- amorphous phase of Hf₂Si₂O₅N₂, reaction Si-O + HBr → Si-Br + H-O of one molecule with one Si-O bond, at one 1.6 Å bond picked for a low transition state and for a low product, with the attacked Si bonded to 3 O and 1 N, and the leaving O to 1 Si and 1 Hf at an angle of 137° to the bond, with the molecule beside it, before it reacts: r²SCAN+rVV10 (remark: a learned potential made the glass; other bonds change too) Bader charge on Si at the site of attack 3.18 e, q_Bader(leaving O) -1.48 e, Bader charge q of the Br from the incoming molecule -0.18 e, net atomic charge of the transferred H from Bader analysis 0.23 e
- amorphous phase of La₂Si₂O₇, reaction Si-O + HBr → Si-Br + H-O of one molecule with one Si-O bond, pre-reaction complex at a representative 1.66 Å Si–O bond, attacked Si coordinated by 4 O, leaving O by 2 Si at 118° to that bond: r²SCAN+rVV10 (remark: a learned potential made the glass; other bonds change too) Bader charge on Si at the site of attack 3.22 e, q_Bader(leaving O) -1.65 e, Bader charge q of the Br from the incoming molecule -0.13 e, net atomic charge of the transferred H from Bader analysis 0.16 e
- SiN:H (Si-rich, amorphous, H content 13 at.%, model Si₅₂N₅₆H₁₆), reaction Si-Si + NH3 → Si-NH2 + H-Si of one molecule with one Si-Si bond, at one 2.37 Å bond picked as typical, with the attacked Si bonded to 2 N and 2 Si, and the leaving Si to 1 H, 2 N and 1 Si at angles of 100°, 114° and 119° to the bond, in the product: r²SCAN+rVV10 (remark: the glass is a bond-switching model; other bonds change too) Bader charge on Si at the site of attack 2.01 e, q_Bader(leaving Si) 2.85 e, Bader charge q of the N from the incoming molecule -1.76 e, net atomic charge of the transferred H from Bader analysis -0.68 e
- amorphous Si₄₀O₄₀N₁₈C₁₀H₁₄ cell representing SiOCN with 11 at.% H, reaction Si-O + CH3OH → Si-OCH3 + H-O of one molecule with one Si-O bond, activated complex for one scissile bond (1.63 Å, chosen for a low TS), attacked Si center bound to 4 O, leaving-group O to 2 Si at 156° to the scissile bond: r²SCAN+rVV10 (remark: the glass is a bond-switching model) Bader charge on Si at the site of attack 3.25 e, q_Bader(leaving O) -1.52 e, Bader charge q of the O from the incoming molecule -1.32 e, net atomic charge of the transferred H from Bader analysis 0.63 e
- H-free amorphous silicon oxycarbide with 9 at.% C (Si₄₂C₁₀O₆₄ model), reaction Si-C + CH3OH → Si-OCH3 + H-C of one molecule with one Si-C bond, at one 1.92 Å bond picked as typical, with the attacked Si bonded to 2 O and 2 C, and the leaving C to 4 Si at angles of 100°, 110° and 113° to the bond, at the transition state: r²SCAN+rVV10 (remark: the glass is a bond-switching model) Bader charge on Si at the site of attack 3.03 e, q_Bader(leaving C) -2.35 e, Bader charge q of the O from the incoming molecule -1.34 e, net atomic charge of the transferred H from Bader analysis 0.37 e
- hydrogenated amorphous silicon carbide (SiC:H) with 42% H (modelled as Si40C44H60), reaction Si-C + CH3OH → Si-OCH3 + H-C of one molecule with one Si-C bond, at one 1.91 Å bond picked for a low transition state, with the attacked Si bonded to 1 H and 3 C, and the leaving C to 1 H and 3 Si at angles of 101°, 103° and 131° to the bond, at the transition state: r²SCAN+rVV10 (remark: the glass is a bond-switching model) Bader charge on Si at the site of attack 2.68 e, q_Bader(leaving C) -1.83 e, Bader charge q of the O from the incoming molecule -1.34 e, net atomic charge of the transferred H from Bader analysis 0.66 e
- amorphous phase of Y₂Si₂O₇, reaction Si-O + HF → Si-F + H-O of one molecule with one Si-O bond, one 1.67 Å bond taken as typical, in a 123° Si–O–Si linkage with 4 O on the attacked Si and 2 Si on the leaving-group O, once the product has formed: r²SCAN+rVV10 (remark: a learned potential made the glass; other bonds change too) Bader charge on Si at the site of attack 3.23 e, q_Bader(leaving O) -1.46 e, Bader charge q of the F from the incoming molecule -0.89 e, net atomic charge of the transferred H from Bader analysis 0.63 e
- amorphous phase of HfSiO₄, reaction Si-O + HBr → Si-Br + H-O of one molecule with one Si-O bond, single representative site in the absence of the molecule, bond length 1.6 Å, bond angle 131° at O, nearest neighbors 4 O for the attacked Si and 2 Si for the leaving O: r²SCAN+rVV10 (remark: a learned potential made the glass) Bader charge on Si at the site of attack 3.25 e, q_Bader(leaving O) -1.63 e
- amorphous Zn2SiO4, reaction Si-O + NH3 → Si-NH2 + H-O of one molecule with one Si-O bond, at one 1.6 Å bond picked for a low transition state, with the attacked Si bonded to 4 O, and the leaving O to 1 Si and 1 Zn at an angle of 109° to the bond, with the molecule beside it, before it reacts: r²SCAN+rVV10 (remark: a learned potential made the glass; other bonds change too) Bader charge on Si at the site of attack 3.22 e, q_Bader(leaving O) -1.49 e, Bader charge q of the N from the incoming molecule -1.32 e, net atomic charge of the transferred H from Bader analysis 0.49 e
- amorphous phase of ZrSiO₄, reaction Si-O + H2 → Si-H + H-O of one molecule with one Si-O bond, one 1.61 Å Si–O bond chosen for a low transition state, attacked Si bonded to 4 O, leaving O bonded to 1 Si and 1 Zr at 126° to the bond, in the product: r²SCAN+rVV10 (remark: a learned potential made the glass; the attacked bond doesn't fully break) Bader charge on Si at the site of attack 3.15 e, q_Bader(leaving O) -1.39 e, q_Bader(attacking H of the molecule) -0.68 e, net atomic charge of the transferred H from Bader analysis 0.65 e
- silicon (amorphous, hydrogenated, 10 at.% H, cell formula H₁₂Si₁₀₈), reaction Si-Si + HCl → Si-Cl + H-Si of one molecule with one Si-Si bond, at one 2.33 Å bond picked for a low transition state, with the attacked Si bonded to 4 Si, and the leaving Si to 4 Si at angles of 89°, 111° and 134° to the bond, in the product: r²SCAN+rVV10 (remark: a learned potential made the glass) Bader charge on Si at the site of attack 0.69 e, q_Bader(leaving Si) 0.41 e, Bader charge q of the Cl from the incoming molecule -0.75 e, net atomic charge of the transferred H from Bader analysis -0.73 e
- amorphous organosilicate dielectric (SiCOH) with a CH₂ bridge fraction of 0.25 (model composition Si₃₂C₁₆O₄₈H₃₂), reaction Si-C + HBr → Si-Br + H-C of one molecule with one Si-C bond, before the molecule arrives at one representative 1.85 Å Si–C bond, attacked Si coordinated by 2 O and 2 C, leaving C by 2 H and 2 Si at 109°, 109° and 110° to that bond: r²SCAN+rVV10 (remark: the glass is a bond-switching model) Bader charge on Si at the site of attack 3.03 e, q_Bader(leaving C) -1.49 e
- hydrogenated amorphous silicon carbonitride (SiCN:H) with 21% H (modelled as Si46N32C26H28), reaction Si-C + H2 → Si-H + H-C of one molecule with one Si-C bond, at one 2.03 Å bond picked for a low transition state, with the attacked Si bonded to 2 N and 2 C, and the leaving C to 4 Si at angles of 112°, 121° and 131° to the bond, at the transition state: r²SCAN+rVV10 (remark: the glass is a bond-switching model; other bonds change too) Bader charge on Si at the site of attack 2.84 e, q_Bader(leaving C) -2.27 e, q_Bader(attacking H of the molecule) -0.41 e, net atomic charge of the transferred H from Bader analysis 0.10 e
- glassy phosphosilicate network of composition Si₃₂P₄O₇₄ with 0.125 P atoms per Si, reaction Si-O + CH3OH → Si-OCH3 + H-O of one molecule with one Si-O bond, single representative site in the absence of the molecule, bond length 1.62 Å, bond angle 131° at O, nearest neighbors 4 O for the attacked Si and 2 Si for the leaving O: r²SCAN+rVV10 (remark: the glass is a bond-switching model) Bader charge on Si at the site of attack 3.26 e, q_Bader(leaving O) -1.62 e
- F-doped silicon oxide (SiOF) with 7 at.% F (amorphous Si₃₆F₈O₆₈ model), reaction Si-O + HBr → Si-Br + H-O of one molecule with one Si-O bond, at one 1.62 Å bond picked for a low transition state, with the attacked Si bonded to 1 F and 3 O, and the leaving O to 2 Si at an angle of 133° to the bond, in the product: r²SCAN+rVV10 (remark: the glass is a bond-switching model) Bader charge on Si at the site of attack 3.16 e, q_Bader(leaving O) -1.46 e, Bader charge q of the Br from the incoming molecule -0.68 e, net atomic charge of the transferred H from Bader analysis 0.67 e
- reduced-density amorphous SiO₂, reaction Si-O + NH3 → Si-NH2 + H-O of one molecule with one Si-O bond, single representative site in the absence of the molecule, bond length 1.63 Å, bond angle 136° at O, nearest neighbors 4 O for the attacked Si and 2 Si for the leaving O: r²SCAN+rVV10 (remark: the glass is a bond-switching model) Bader charge on Si at the site of attack 3.26 e, q_Bader(leaving O) -1.63 e
- porous carbon-doped oxide (SiCOH) with a methyl-to-silicon ratio of 2:3 (Si₂₇C₁₈O₄₅H₅₄ supercell), reaction Si-O + CH3OH → Si-OCH3 + H-O of one molecule with one Si-O bond, at one 1.63 Å bond picked for a low product, with the attacked Si bonded to 3 O and 1 C, and the leaving O to 2 Si at an angle of 138° to the bond, at the transition state: r²SCAN+rVV10 (remark: the glass is a bond-switching model; the highest of 2 saddles; a higher saddle may lie on the way) Bader charge on Si at the site of attack 3.15 e, q_Bader(leaving O) -1.55 e, Bader charge q of the O from the incoming molecule -1.35 e, net atomic charge of the transferred H from Bader analysis 0.67 e
- borophosphosilicate glass with three B and two P to 14 Si (modelled as Si28B6P4O75), reaction Si-O + H2S → Si-SH + H-O of one molecule with one Si-O bond, at one 1.62 Å bond picked as typical, with the attacked Si bonded to 4 O, and the leaving O to 2 Si at an angle of 136° to the bond, in the product: r²SCAN+rVV10 (remark: the glass is a bond-switching model) Bader charge on Si at the site of attack 3.13 e, q_Bader(leaving O) -1.46 e, Bader charge q of the S from the incoming molecule -0.81 e, net atomic charge of the transferred H from Bader analysis 0.66 e
- amorphous phase of Si₄O₅N₂, reaction Si-O + HBr → Si-Br + H-O of one molecule with one Si-O bond, at one 1.64 Å bond picked for a low transition state and for a low product, with the attacked Si bonded to 3 O and 1 N, and the leaving O to 2 Si at an angle of 94° to the bond, with the molecule beside it, before it reacts: r²SCAN+rVV10 (remark: a learned potential made the glass) Bader charge on Si at the site of attack 3.21 e, q_Bader(leaving O) -1.61 e, Bader charge q of the Br from the incoming molecule -0.23 e, net atomic charge of the transferred H from Bader analysis 0.22 e
- amorphous TiSi2O6, reaction Si-O + NH3 → Si-NH2 + H-O of one molecule with one Si-O bond, at one 1.61 Å bond picked for a low product, with the attacked Si bonded to 4 O, and the leaving O to 1 Si and 1 Ti at an angle of 159° to the bond, at the transition state: r²SCAN+rVV10 (remark: a learned potential made the glass; other bonds change too; the highest of 3 saddles) Bader charge on Si at the site of attack 3.22 e, q_Bader(leaving O) -1.24 e, Bader charge q of the N from the incoming molecule -1.60 e, net atomic charge of the transferred H from Bader analysis 0.63 e
- Si₃₆O₇₅H₆ model of amorphous SiO₂ with a 1:6 OH-to-Si ratio, reaction Si-OH + HBr → Si-Br + H2O of one molecule with one Si-OH bond, at one 1.61 Å bond picked as typical, with the attacked Si bonded to 4 O, and the leaving O to 1 H and 1 Si at an angle of 125° to the bond, with the molecule beside it, before it reacts: r²SCAN+rVV10 (remark: the glass is a bond-switching model) Bader charge on Si at the site of attack 3.26 e, q_Bader(leaving O) -1.50 e, Bader charge q of the Br from the incoming molecule -0.24 e, net atomic charge of the transferred H from Bader analysis 0.23 e
- amorphous CaMgSi2O6, reaction Si-O + HF → Si-F + H-O of one molecule with one Si-O bond, at one 1.91 Å bond picked for a low product, with the attacked Si bonded to 5 O, and the leaving O to 2 Si and 1 Mg at angles of 93° and 138° to the bond, in the product: r²SCAN+rVV10 (remark: a learned potential made the glass; other bonds change too; the molecule splits at another bond first) Bader charge on Si at the site of attack 3.26 e, q_Bader(leaving O) -1.54 e, Bader charge q of the F from the incoming molecule -0.88 e, net atomic charge of the transferred H from Bader analysis 0.65 e